First-principles data

wurtzite ZnO co-doped with Li (4.17% of cation sites) and B (4.17% of cation sites) (σ = 0, single SQS configuration, Zn<sub>44</sub>Li<sub>2</sub>B<sub>2</sub>O<sub>48</sub>) was studied in r²SCAN+rVV10, where its effective coordination number of O equals 3.5 and its mean bond length of O equals 1.882 Å. tetragonal (P42/nmc) Hf<sub>0.5</sub>Zr<sub>0.5</sub>O<sub>2</sub>:Ga with Ga at a cation-site fraction of 6.25% and compensating V_O at an O-site fraction of 1.56% (polar-phase (111) in-plane lattice, ε<sub>∥</sub> = +3%, this phase in its lowest-energy epitaxial orientation, single quasirandom Hf<sub>15</sub>Zr<sub>15</sub>Ga<sub>2</sub>O<sub>63</sub> supercell) was studied in r²SCAN+rVV10 (remark: the tetragonal cell is distorted, and is tetragonal only on average), where its effective coordination number of O equals 3.1 and its mean bond length of O equals 2.115 Å. Within r²SCAN+rVV10, Pca2₁ Hf<sub>0.5</sub>Zr<sub>0.5</sub>O<sub>2</sub> with 3.12% Mg on cation sites, compensated by vacancies on 1.56% of O sites (polar-phase (001) in-plane lattice, ε<sub>∥</sub> = -1%, this phase in its lowest-energy epitaxial orientation, single quasirandom Zr<sub>16</sub>Hf<sub>15</sub>MgO<sub>63</sub> supercell) is found to have an effective coordination number of O of 3.4 and a mean bond length of O of 2.126 Å. Hf<sub>0.5</sub>Zr<sub>0.5</sub>O<sub>2</sub>:Ce (Pca2₁, Ce on 6.25% of cation sites) ((111) film, 0% biaxial strain, one Hf<sub>15</sub>Zr<sub>15</sub>Ce<sub>2</sub>O<sub>64</sub> SQS) was studied in r²SCAN+rVV10, where its effective coordination number of O equals 3.4 and its mean bond length of O equals 2.146 Å. monoclinic (P21/c) Hf0.5Zr0.5O2 with Sc on 12.5% of the cation sites and compensating vacancies on 3.12% of the O sites (clamped to the polar phase's (001) plane at 0% biaxial strain, in its own lowest orientation, one quasi-random Hf14Zr14Sc4O62 cell) was studied in r²SCAN+rVV10, where its effective coordination number of O equals 3.4 and its mean bond length of O equals 2.124 Å. vacancy-compensated antipolar Pbca-ZrO<sub>2</sub> (6.25 cation% Gd, 6.25 cation% Ga, 3.12% of O sites vacant) (σ = 0, single SQS configuration, Zr<sub>28</sub>Gd<sub>2</sub>Ga<sub>2</sub>O<sub>62</sub>) was studied in r²SCAN+rVV10, where its effective coordination number of O equals 3.4 and its mean bond length of O equals 2.138 Å. Within r²SCAN+rVV10, scandium and tantalum co-doped o-HfO<sub>2</sub> (Pbcn), dopant contents 6.25% Sc and 6.25% Ta of cation sites (σ = 0, single SQS configuration, Hf<sub>28</sub>Sc<sub>2</sub>Ta<sub>2</sub>O<sub>64</sub>) is found to have an effective coordination number of O of 2.9 and a mean bond length of O of 2.073 Å. Within r²SCAN+rVV10, wurtzite-type Ga<sub>0.75</sub>Sc<sub>0.25</sub>N containing O at 6.25% of anion sites and charge-balancing cation vacancies at 2.08% of cation sites (σ = 0, single SQS configuration, Ga<sub>35</sub>Sc<sub>12</sub>N<sub>45</sub>O<sub>3</sub>) is found to have an effective coordination number of O of 3.0 and a mean bond length of O of 1.935 Å. Within r²SCAN+rVV10, vacancy-compensated antipolar Pbca-ZrO<sub>2</sub> (12.5 cation% Al, 6.25 cation% Si, 3.12% of O sites vacant) (σ = 0, single SQS configuration, Zr<sub>26</sub>Al<sub>4</sub>Si<sub>2</sub>O<sub>62</sub>) is found to have an effective coordination number of O of 3.0 and a mean bond length of O of 2.045 Å. Within r²SCAN+rVV10, cerium-doped Hf<sub>0.5</sub>Zr<sub>0.5</sub>O<sub>2</sub>, orthorhombic, space group Pbcn (No. 60), 3.12% cation-site doping (σ = 0, single SQS configuration, Zr<sub>16</sub>Hf<sub>15</sub>CeO<sub>64</sub>) is found to have an effective coordination number of O of 2.9 and a mean bond length of O of 2.092 Å. polar orthorhombic (Pca21) Hf0.5Zr0.5O2 with Al on 6.25% of the cation sites and compensating vacancies on 1.56% of the O sites (clamped to the polar phase's (111) plane at 0% biaxial strain, in its own lowest orientation, one quasi-random Hf15Zr15Al2O63 cell) was studied in r²SCAN+rVV10, where its effective coordination number of O equals 3.3 and its mean bond length of O equals 2.113 Å. the nonpolar orthorhombic Pbcn polymorph of HfO<sub>2</sub> in which La occupies 3.12% and Sc occupies 3.12% of the metal sites while vacancies on 1.56% of the O sites maintain electroneutrality (σ = 0, single SQS configuration, Hf<sub>30</sub>LaScO<sub>63</sub>) was studied in r²SCAN+rVV10, where its effective coordination number of O equals 2.9 and its mean bond length of O equals 2.083 Å.